Relaxed structures from a DFT study of interstitial Si near the interface of SiO2 on Si3N4

They can include metastable forms and reference structures, such as a clean host or a free molecule. Learned potentials proposed many of the starting structures, and made any amorphous part.

A periodic cell (H22N162O150Si195, charge -2), relaxed in HSE06:
529
Lattice="11.3 11.3 0 -11.3 11.3 0 0.0291 0.0511 25.4063" pbc="T T T"
Si 1.045 7.949 0.005
O -4.994 10.141 0.123
O 6.302 10.148 0.127
Si -4.436 8.617 0.236
Si 6.864 8.626 0.225
Si -8.08 9.736 0.29
Si 3.212 9.738 0.302
O 10.492 10.589 0.323
N 1.802 17.779 0.334
O -2.276 5.902 0.372
N 1.797 6.48 0.364
O -0.813 10.587 0.363
O -2.285 17.201 0.362
N -0.576 19.173 0.425
N -0.578 7.881 0.462
Si -1.65 2.269 0.7
Si -1.646 13.557 0.703
O 4.997 5.93 0.788
N -7.102 8.379 0.81
N 4.195 8.376 0.798
O 4.987 17.232 0.813
O -0.2 2.966 0.949
N 1.682 9.279 0.898
N 1.681 20.575 0.86
O -0.202 14.262 0.954
Si 1.164 2.035 1.074
N -7.514 11.155 1.068
N 3.783 11.151 1.083
Si 1.165 13.334 1.066
Si -5.169 16.11 1.076
Si 6.129 16.122 1.108
N -2.98 3.115 1.298
Si 3.483 3.85 1.345
Si -5.783 10.919 1.263
Si 5.516 10.919 1.274
N -2.989 14.401 1.272
Si 3.492 15.14 1.318
Si -1.283 6.628 1.426
Si -1.28 17.921 1.402
N -5.024 12.348 1.601
N 6.284 12.346 1.608
O 2.561 2.561 1.697
O 2.573 13.849 1.674
N -6.205 14.827 1.721
N 5.1 14.827 1.729
N -4.667 7.971 1.83
N 6.632 7.968 1.814
N 9.276 12.187 1.825
Si -0.668 11.14 1.913
Si 10.628 11.138 1.88
N -2.02 12.192 1.861
N -0.083 5.53 2.02
Si 1.537 6.154 1.99
N -0.081 16.821 1.992
Si 1.538 17.449 1.958
Si -3.518 12.909 2.064
Si 7.788 12.913 2.071
N 0.688 0.891 2.214
N 0.684 12.201 2.23
N 2.722 16.273 2.316
N 2.727 4.982 2.359
N -4.178 5.306 2.449
Si -6.257 8.435 2.372
Si 5.039 8.423 2.361
N -4.177 16.59 2.414
Si 1.321 9.214 2.598
Si 1.318 20.506 2.56
Si -5.772 13.468 2.709
Si 5.533 13.464 2.713
Si -3.252 3.911 2.807
N -6.083 10.078 2.784
N 5.213 10.062 2.787
Si -3.248 15.204 2.781
N -0.304 21.08 2.843
N -2.132 7.141 2.91
N -0.299 9.792 2.894
Si -7.532 11.042 2.868
Si 3.765 11.029 2.881
Si -3.895 18.23 2.941
N -2.139 18.412 2.886
H -1.011 20.36 2.934
Si -3.885 6.952 2.97
H -1.008 9.069 2.963
N 1.49 7.565 3.094
N 1.494 18.858 3.064
N -4.216 13.861 3.388
N 7.087 13.858 3.403
Si -0.301 15.924 3.442
Si -0.309 4.649 3.474
H 3.629 6.902 3.466
N -8.9 10.198 3.49
N 2.396 10.205 3.535
H 3.661 18.204 3.504
N -6.983 12.589 3.624
N 4.321 12.572 3.607
N 0.879 3.443 3.749
N -1.803 3.89 3.744
N -6.866 7.521 3.701
N 4.412 7.5 3.676
N 0.896 14.736 3.734
N -1.791 15.15 3.708
Si 0.719 1.709 3.824
Si 0.722 13.008 3.849
Si 2.4 15.551 3.829
Si 2.382 4.26 3.871
H -1.551 1.926 4.133
H -1.577 13.074 4.124
N -0.825 1.291 4.425
N -0.795 12.577 4.515
Si -1.626 18.009 4.519
Si -1.618 6.771 4.556
N -4.431 7.447 4.59
N 6.831 7.373 4.563
N -0.113 17.303 4.623
N 2.413 5.689 4.743
N -0.124 6.03 4.652
Si 1.357 6.951 4.749
N 2.446 16.981 4.701
Si 1.371 18.227 4.712
N -9.325 12.45 4.883
N 1.987 12.464 4.902
N 3.478 14.845 4.948
N 3.417 3.546 5.027
N -2.841 5.617 5.123
Si -9.384 10.724 5.082
Si 1.92 10.743 5.136
Si -7.771 13.181 5.105
Si 3.555 13.182 5.076
N -2.846 16.848 5.09
Si 5.246 7.221 5.151
Si -6.013 7.259 5.168
H -3.893 13.772 5.151
H 7.485 13.774 5.167
Si -2.259 15.307 5.425
Si -2.249 4.077 5.46
N 0.352 21.718 5.647
N 0.393 10.446 5.798
Si 10.309 11.609 5.752
N -2.021 19.066 5.822
Si -3.471 6.918 5.944
N -1.973 7.826 5.899
Si -0.943 11.63 5.883
N -3.259 14.019 5.918
N 8.133 14.026 5.922
Si 3.364 16.31 5.919
Si -3.503 18.14 5.898
Si 3.288 5.025 5.991
N 4.853 5.692 6.016
N 4.911 17.01 5.989
N 1.872 7.733 6.23
N -8.209 10.145 6.219
H 5.603 10.702 6.203
N 8.962 10.664 6.228
N 1.902 18.995 6.196
N 3.093 10.183 6.271
H -0.379 16.215 6.295
H -0.461 5.081 6.399
H -5.735 10.701 6.392
N -2.304 10.698 6.359
N 5.081 8.299 6.533
N -6.192 8.315 6.568
N 4.249 12.85 6.615
N -1.084 15.555 6.593
N -1.117 4.357 6.663
N -7.129 12.841 6.677
Si -7.911 8.532 6.796
Si 3.378 8.558 6.812
Si 4.389 11.145 6.885
Si -1.977 20.376 6.861
Si -1.904 9.111 7.005
Si -7.008 11.139 6.954
N -0.549 0.86 7.285
N 2.36 16.46 7.333
N 2.253 5.232 7.399
N -4.262 6.592 7.402
N -0.501 12.183 7.411
Si -5.515 16.584 7.417
Si 5.836 16.601 7.399
N -4.29 17.851 7.366
Si 0.371 21.948 7.357
Si 0.441 10.705 7.521
Si -3.864 13.808 7.503
Si 7.516 13.799 7.5
N 6.12 14.883 7.533
N -5.27 14.853 7.61
N 7.729 9.16 7.699
Si 8.034 10.896 7.703
Si 1.884 18.076 7.72
Si 1.825 6.868 7.795
Si 6.355 8.142 7.825
N -3.546 9.178 7.801
Si -3.281 10.92 7.801
N 6.866 12.164 7.8
Si -4.928 8.166 7.88
N -4.501 12.176 7.905
N -0.519 20.586 7.913
Si 4.753 13.87 7.998
N -0.44 9.349 8.113
N -9.659 11.519 8.124
Si -6.649 13.865 8.076
Si -1.029 3.826 8.249
N 0.644 14.488 8.225
Si -1.014 15.083 8.199
N 0.589 3.171 8.261
N 3.194 7.741 8.336
N 3.208 18.986 8.312
Si 0.539 1.506 8.394
N 1.637 11.573 8.421
N -2.429 14.091 8.448
N -2.349 2.737 8.486
Si 1.941 4.099 8.639
N 4.347 10.845 8.585
Si 0.499 12.857 8.584
Si 2.039 15.344 8.589
N -7.084 10.843 8.674
N 4.902 5.558 8.832
N 3.328 14.323 8.842
N 4.952 16.846 8.826
N -8.049 14.419 8.875
N 0.608 18.255 8.878
N 0.643 7.073 9.059
N 8.912 11.177 9.149
N -2.421 11.238 9.249
Si -5.647 11.683 9.219
Si 5.76 11.694 9.155
Si 0.26 19.898 9.258
Si -6.958 7.016 9.433
Si 4.325 7.039 9.447
N 5.674 8.131 9.428
Si -8.702 10.973 9.416
N -5.648 8.154 9.478
Si 0.397 8.743 9.517
Si 2.806 10.953 9.526
N -1.026 16.145 9.54
N -1.049 4.913 9.569
Si 9.421 12.776 9.561
Si -2.046 12.897 9.614
N 5.323 13.249 9.559
H -6.046 16.283 9.587
H 5.324 16.28 9.58
N -6.233 13.167 9.678
N 1.7 20.848 9.838
N -0.198 1.278 9.95
H -1.963 5.112 9.947
H -1.913 16.28 10
N 1.891 9.587 10.074
N -0.408 12.93 10.066
N 1.8 16.194 10.068
Si 0.307 17.037 10.136
N 1.686 4.849 10.165
Si 0.257 5.808 10.226
N 6.521 10.655 10.237
N -4.867 10.662 10.294
Si -7.749 13.611 10.409
Si 3.827 13.598 10.364
Si -3.313 11.247 10.704
Si 8.099 11.171 10.654
N -8.887 12.291 10.655
Si 5.936 9.135 10.799
N 3.131 12.084 10.789
N -0.39 19.957 10.842
H -2.334 7.324 10.924
Si -5.419 9.15 10.865
N -3.144 12.982 10.921
N 3.872 6.494 11.026
N 8.462 12.875 10.953
N 3.903 17.803 11.013
H -2.483 18.298 10.976
N -0.213 8.897 11.13
Si 2.92 5.038 11.334
Si 2.989 16.313 11.29
Si 0.657 0.862 11.355
Si 1.167 20.499 11.433
Si 0.264 13.653 11.492
N 3.795 14.814 11.596
Si 1.395 9.363 11.729
N -7.659 14.786 11.704
Si -1.316 18.801 11.714
N -0.108 6.339 11.841
Si -1.23 7.698 11.827
O 7.155 8.763 11.842
N 4.565 9.127 11.84
N -0.106 17.53 11.766
O -4.214 8.822 11.938
N -6.822 9.143 11.918
N -10.38 10.664 12.239
N 8.8 10.757 12.197
Si -7.543 7.616 12.306
Si 3.818 7.65 12.322
N -2.695 10.958 12.295
N 2.031 19.305 12.373
N 2.124 7.988 12.541
Si 9.122 12.477 12.457
Si -2.559 12.724 12.492
N -0.481 1.617 12.574
Si 2.887 11.971 12.608
N 1.576 10.708 12.735
N -1.061 13.516 12.661
O 2.244 16.697 12.696
O 2.223 5.374 12.765
O 5.548 16.019 12.939
Si 1.16 17.881 12.878
Si 1.187 6.601 12.963
Si 7.518 9.935 12.959
Si -3.878 10.011 13.047
N 6.227 11.09 12.963
O -5.747 15.995 13.041
Si 4.62 10.408 13.133
N -5.296 11.058 13.073
Si 4.463 14.776 13.24
Si -6.733 10.186 13.335
Si -6.894 14.852 13.302
N -1.686 19.399 13.274
N -1.747 8.175 13.376
O -8.1 11.028 13.532
H -1.097 20.191 13.506
O 8.114 12.975 13.64
O 5.48 13.589 13.645
O -3.581 13.116 13.701
O -6.198 13.458 13.663
N -6.706 7.029 13.758
N 4.642 7.071 13.771
H -1.034 8.764 13.811
Si -9.668 10.7 13.782
O -3.868 18.006 13.837
Si -5.359 5.928 13.912
O -3.941 6.764 13.885
Si 6.58 12.466 13.915
Si 5.963 5.975 13.955
Si -5.018 12.45 14.02
Si 0.11 1.886 14.132
O 1.16 3.095 14.223
Si -0.341 13.378 14.195
O 0.998 14.266 14.223
Si 1.021 10.757 14.35
O -0.236 11.769 14.386
O 0.764 6.717 14.533
Si -2.972 7.926 14.53
O 3.453 15.105 14.5
O 0.807 18.128 14.455
Si -2.897 19.176 14.469
N 7.591 9.39 14.597
O -10.39 11.859 14.604
O 3.516 3.82 14.678
O 0.499 9.253 14.735
N -3.781 9.452 14.68
O 1.358 20.684 14.651
N 4.845 9.661 14.764
N -6.501 9.504 14.922
O -1.039 2.159 15.215
Si -6.849 7.88 15.249
Si 4.381 8.073 15.164
O 6.145 16.438 15.322
O 6.493 11.83 15.42
O -1.236 13.88 15.427
Si 2.116 14.624 15.354
O -5.159 16.578 15.407
Si 1.449 19.274 15.423
Si 2.183 3.313 15.47
Si 1.226 7.99 15.457
O 2.829 8.016 15.543
Si 6.297 10.2 15.528
O 2.08 11.193 15.45
O -5.046 11.811 15.523
Si -5.076 10.163 15.655
O 2.97 18.928 15.808
O -2.195 18.934 15.904
O -2.3 7.682 15.984
O -8.929 13.178 16.267
O 2.438 13.375 16.26
O -5.775 7.348 16.364
O 5.304 7.462 16.392
O 1.338 15.748 16.352
O 1.464 4.369 16.515
Si -5.077 5.915 16.724
Si -1.06 1.944 16.808
Si -5.176 17.405 16.784
O -0.936 5.701 16.897
Si -0.999 13.254 16.905
O -1.094 16.868 16.94
O 0.76 19.48 16.865
O 0.775 7.971 17.003
Si 1.784 11.933 16.977
O 0.136 12.143 17.009
O 6.202 9.932 17.144
O 8.754 12.802 17.166
O 0.063 0.885 17.257
Si -2.128 6.722 17.273
O -5.17 9.918 17.268
O -2.475 12.731 17.281
Si -2.139 18.049 17.257
O -3.603 6.044 17.38
Si -9.634 12.145 17.363
Si 0.118 15.897 17.438
O -3.707 17.628 17.442
Si 0.143 4.64 17.459
O -9.345 10.519 17.452
O -0.703 3.284 17.603
O 1.921 10.347 17.674
O 5.361 16.337 17.725
O -0.571 14.495 17.84
O -5.954 16.441 17.789
Si 1.207 20.491 18.069
Si 1.154 9.069 18.174
O 4.672 13.983 18.373
O -6.67 14.073 18.389
Si 5.862 10.691 18.539
O 2.261 12.624 18.467
Si 7.956 13.043 18.535
O -4.073 14.524 18.5
O 7.24 14.493 18.548
Si -5.492 10.745 18.627
Si -3.355 13.063 18.566
O -1.662 18.8 18.633
O -1.8 7.416 18.715
O -6.952 11.429 18.734
O 4.419 11.358 18.695
O 6.876 11.908 18.703
O -4.504 11.983 18.729
O -9.072 12.805 18.737
Si 5.75 15.123 18.706
Si -5.539 15.192 18.71
O -0.194 20.96 18.736
O -0.296 9.536 18.758
O 0.564 16.499 18.875
O 0.532 5.086 18.953
Si 3.738 12.802 18.998
Si -7.507 12.899 19.125
O 2.089 19.641 19.166
O 1.992 8.209 19.293
Si -1.321 20.112 19.53
Si -1.425 8.752 19.575
O 9.017 12.809 19.73
O -2.812 9.547 19.795
O 8.583 9.568 19.773
O -2.359 12.836 19.805
O 6.058 9.74 19.854
O -5.327 9.836 19.966
O 5.742 15.872 20.14
O -5.546 15.857 20.183
O 3.843 17.837 20.214
O 3.823 6.476 20.269
Si 0.709 4.899 20.543
Si 0.695 16.261 20.462
Si 2.499 18.728 20.464
Si 2.48 7.356 20.562
O 3.742 13.276 20.562
O 1.815 3.73 20.729
O -7.409 13.331 20.678
O 1.754 15.06 20.668
Si 7.357 9.798 20.815
Si -3.989 9.813 20.881
O 1.32 17.7 20.947
O -0.699 20.008 21.045
Si 4.849 5.529 21.102
O 1.314 6.319 21.061
O -0.814 8.674 21.098
Si 4.824 16.834 21.053
Si 8.934 12.249 21.24
O -0.68 4.467 21.316
Si -2.387 12.26 21.302
O -0.686 15.825 21.275
Si 3.053 14.451 21.408
Si 3.115 3.172 21.511
O 7.635 11.275 21.48
O -3.679 11.276 21.559
O -1.11 11.321 21.617
O 10.214 11.326 21.592
O 2.863 19.738 21.697
O 2.876 8.374 21.775
O 3.945 15.738 21.863
O 4.001 4.449 21.971
O -5.528 6.422 22.007
O 5.803 6.447 22.007
O -4.099 8.65 22.005
O 7.243 8.664 21.973
Si -0.509 9.912 22.127
O 8.937 13.638 22.085
O -2.36 13.661 22.126
Si -0.472 21.229 22.116
O 1.081 10.195 22.317
O 1.105 21.545 22.348
Si -1.29 3.491 22.492
Si -1.275 14.832 22.459
O -8.664 13.714 22.828
O 2.622 13.725 22.769
Si -4.523 7.339 22.873
Si 6.804 7.372 22.863
Si -9.119 9.193 22.94
O -0.035 2.649 23.044
Si 2.16 9.18 22.962
O -0.026 13.982 23.005
O -3.22 6.458 23.288
O -3.201 17.789 23.286
O -1.173 9.467 23.529
O -1.168 20.751 23.492
Si 1.396 2.918 23.697
O -1.998 4.291 23.716
Si 1.405 14.229 23.664
O -1.971 15.628 23.694
O 1.458 15.905 23.749
O 1.444 4.595 23.771
O 1.251 8.145 23.822
O 1.272 19.441 23.781
O 3.662 6.533 24.013
O -8.087 9.817 24.043
O 3.68 17.835 24.007
O 3.179 9.836 24.059
N -5.195 7.762 24.396
N 6.104 7.782 24.377
Si -2.962 16.662 24.436
Si -2.968 5.352 24.456
Si 2.524 5.5 24.596
Si 2.541 16.795 24.574
H -1.745 1.828 24.74
H -1.723 13.099 24.747
O 1.513 1.873 24.929
O 1.507 13.194 24.911
O -4.378 16.073 25.015
O -4.381 4.777 25.05
Si -6.604 7.162 25.142
Si 4.698 7.166 25.125
Si -1.345 9.271 25.112
Si -1.342 20.57 25.081
O 3.345 4.242 25.204
O 3.368 15.536 25.175
O 8.439 8.885 25.343
O -2.861 8.873 25.365
Si 1.078 19.295 25.372
